Within r2SCAN meta-GGA, off-center N on the Si site in TiSi2 (titanium silicide) (space group Fddd) (a < b < c) is found to have a defect relaxation volume (192-site supercell) of 2.3 Å^3, a shortest defect–Si distance of 1.79 Å, an off-centre displacement of the N defect atom from its site of 1.20 Å and a net atomic charge of the N defect atom from Bader analysis of -1.81 e.
Within HSE06 hybrid DFT, Au on Si's site in beta-Si3N4 (space group P63/m) (in its lowest form at each charge) (remark: not checked against measurements) is found to have a relaxation volume ΔV_rel of the -3 charge state, Fermi energy at the valence band edge of 14.1 Å^3, a relaxation volume (charge state -3, electron reservoir at the CBM) of 7.4 Å^3, a strain derivative of the defect formation energy, dE_f/dε, for biaxial tension in the (001) plane, q = -3, EF at the VBM of -328 meV/%, a strain derivative of the defect formation energy for uniaxial stress along [100] (tensile strain positive), charge state -3, EF at the VBM, minimum over defect orientations of -169 meV/% and a formation energy change per unit tensile strain under [100] uniaxial stress, highest value over orientations, q = -3, EF at the valence band maximum of 15 meV/%.
The carbon–vacancy complex (C_O–V_O) in alpha-Al2O3 (most stable configuration on the diffusion path) was studied in r2SCAN meta-GGA (remark: a rival form or path lies close; not checked against measurements), where its relaxation volume ΔV_rel of the -2 charge state, Fermi energy at the valence band edge equals 10.1 Å^3 and its relaxation volume (charge state -2, electron reservoir at the CBM) equals -5.8 Å^3.
Within r2SCAN meta-GGA, Ge on Si's site in B20 CoSi (space group P213) (remark: a doubtful electronic state; not checked against measurements) is found to have a relaxation volume of 2.8 Å^3, a biaxial strain coefficient of the formation energy, (001) plane, tensile strain positive of -53 meV/% and a strain derivative of the defect formation energy under uniaxial tension along [100] of -19 meV/%.
Bi on Hf's site in HfSiO4 (space group I41/amd) (in its lowest form at each charge) was studied in r2SCAN meta-GGA (remark: not checked against measurements), where its relaxation volume ΔV_rel of the +1 charge state, Fermi energy at the valence band edge equals 2.7 Å^3, its relaxation volume (charge state +1, electron reservoir at the CBM) equals 6.7 Å^3, its strain derivative of the defect formation energy, dE_f/dε, for biaxial tension in the (001) plane, q = +1, EF at the VBM equals -28 meV/% and its dE_f/dε (uniaxial stress ∥ [100], tensile ε > 0, q = +1, EF = E_VBM) equals -13 meV/%.
Within GGA-PBEsol, the arsenic–vacancy complex (As_N–V_N) in zinc-blende BN (most stable configuration on the diffusion path) (remark: not checked against measurements) is found to have a relaxation volume ΔV_rel of the +1 charge state, Fermi energy at the valence band edge of 11.2 Å^3 and a relaxation volume (charge state +1, electron reservoir at the CBM) of 11.7 Å^3.
Sc on La's site in hexagonal La2O3 (space group P-3m1) (in its lowest form at each charge) was studied in r2SCAN meta-GGA (remark: not checked against measurements), where its relaxation volume of the defect with charge 0 equals -5.6 Å^3, its formation energy sensitivity to equibiaxial tensile strain in the (001) plane for the defect with charge 0, ∂E_form/∂ε equals 126 meV/% and its formation energy change per unit tensile strain under [100] uniaxial stress, defect charge 0 equals 24 meV/%.
Within HSE06 hybrid DFT, a substitutional titanium dopant in diamond cubic Si (ground-state configuration in each charge state) is found to have a relaxation volume of the defect with charge 0 of 9.3 Å^3, a formation energy sensitivity to equibiaxial tensile strain in the (001) plane for the defect with charge 0, ∂E_form/∂ε of -72 meV/% and a formation energy change per unit tensile strain under [110] uniaxial stress, defect charge 0 of -34 meV/%.